r2SCAN+rVV10 predicts that the band of the O-H stretch of OH bonded to Si (one mode per cell) at the reacting site after the step O-HfBr3* + H → O-HfBr2* + HBr (earlier: HfBr4 binds at O-H and loses Br as HBr) on α-cristobalite SiO₂(101) slab bearing 4.9 single silanols (≡Si-OH) per square nanometer of surface (1.6 nm² cell) (remark: such values missed their lab check in r2SCAN+rVV10; the product may have lower forms) has a harmonic vibrational wavenumber ν̃ of 3817 cm^-1, an anharmonic wavenumber ν̃_anh (Morse approximation) of 3630 cm^-1 and a harmonic vibrational frequency upon H-to-D isotopic substitution of 2780 cm^-1.